First-principles data

| compound | symmetry | case | theory | remark | isotropic ²⁷Al hyperfine coupling a [MHz] | axial ²⁷Al hyperfine coupling b (A∥ = a + 2b) [MHz] |
|---|---|---|---|---|---|---|
| α-Al2O3 | R-3c | S on O's site, charge +1, spin 1/2, about C2 symmetry, nucleus: Al with 6 O at 1.84 to 2.06 Å, 4.74 Å from the atom with the most spin, mean of 2 alike | r²SCAN on HSE06 geometries | this charge is never the stable one; the isotropic part lacks core polarization | 3.07 | 1.13 |